Computed values

In2GaAlO6 (space group Cm) by PBE => electron effective mass 0.22 electron masses
BaSr2Sn3O9 (space group Cmmm) by PBE => electron effective mass 0.16 electron masses
In2GaAlN4 (space group Cm) by r2SCAN => electron effective mass 0.14 electron masses
ordered GaSe0.5S0.5, free-standing 2D crystal, +2% uniaxial strain along the shortest lattice vector by PBE => electron effective mass 0.19 electron masses
TiPt2S2Se4, free-standing 2D crystal, uniaxial strain of +2% parallel to the shortest primitive vector, no Poisson relaxation by r2SCAN (remark: doubtful: the k-points may have missed a band edge, or a crossing of bands) => electron effective mass 1.13 electron masses
ordered HfS1.5Se0.5, free-standing 2D crystal by WC => electron effective mass 0.39 electron masses
RbTlBi2O4 (space group C2), ε_[100] = +2%, uniaxial by PBE+D3(BJ) (remark: doubtful: the k-points may have missed a band edge, or a crossing of bands) => electron effective mass 0.67 electron masses
NbS2Cl2 (space group C2/m), -2.4% uniaxial strain along [100], other dimensions held by LDA (remark: doubtful) => electron effective mass 0.67 electron masses
Sb2Te3, sheet by PBEsol+D3 => electron effective mass 0.10 electron masses
Ge2SSe (space group P21/m), +3.6% biaxial strain in the (001) plane by rev-vdW-DF2 => electron effective mass 0.28 electron masses
Sr2MgGe2O7 (space group P-421m), +0.5% uniaxial strain along [001] by r2SCAN => electron effective mass 0.42 electron masses
InGa4YN6 (space group P3m1) by WC => electron effective mass 0.14 electron masses
Cd2BVO6 (space group R3) by r2SCAN => electron effective mass 1.23 electron masses
Cd2Mg6S5Se3 (space group P3m1), -1.5% equibiaxial strain in (0001) by PBEsol => electron effective mass 0.21 electron masses
K6ZnTe4 (space group P63mc), -2% equibiaxial strain in (0001) by PBE => electron effective mass 0.27 electron masses
ordered GeS0.2Te0.8 (space group Cm), +1.2% equibiaxial strain in (001) by GLLB-SC => electron effective mass 0.24 electron masses